DFT results

r2SCAN+rVV10 gives In2TlF7 (Cmmm) a net magnetic moment μ of 0.00 μB/atom.
r2SCAN+rVV10 predicts that Ir4Cs3P4 (I4/mmm) has a net magnetic moment μ of 0.00 μB/atom.
r2SCAN+rVV10 gives Ga4AsPS3 (Pca2_1) a net magnetic moment μ of 0.00 μB/atom.
r²SCAN gives IrCu6O8 (C2/m) (remark: the magnetic order is undecided) a net magnetic moment μ of 0.05 μB/atom.
r2SCAN+rVV10 predicts that Ba2PtHfO6 (Fm-3m) has a net magnetic moment μ of 0.00 μB/atom.
r2SCAN+U+rVV10 predicts that Ti2SnMoP6O24 (R3) has a net magnetic moment μ of 0.00 μB/atom.
r²SCAN predicts that RuO2 (I4_1/amd) has a net magnetic moment μ of 0.00 μB/atom.
r²SCAN gives TiMgCu2O4 (P2/c) a net magnetic moment μ of 0.00 μB/atom.
r2SCAN+rVV10 gives GaKSb4Si2Se12 (P-42c) a net magnetic moment μ of 0.00 μB/atom.
r2SCAN+rVV10 gives Ti8YSr11O28 (Cm) a net magnetic moment μ of 0.00 μB/atom.
r²SCAN gives ZnSBr2 (C2) a net magnetic moment μ of 0.00 μB/atom.
r²SCAN gives AlCu9 (Pmmn) a net magnetic moment μ of 0.00 μB/atom.
r²SCAN predicts that TbIr2Si2 (P4/nmm) (remark: 4f moments left out) has a net magnetic moment μ of 0.00 μB/atom.
r²SCAN predicts that MoScBaKO6 (P6_3mc) has a net magnetic moment μ of 0.00 μB/atom.
r2SCAN+rVV10 predicts that Cd13Mg4Sr7As16 (P3m1) has a net magnetic moment μ of 0.00 μB/atom.
r²SCAN predicts that Ru3GaGe2 (P-3m1) has a net magnetic moment μ of 0.00 μB/atom.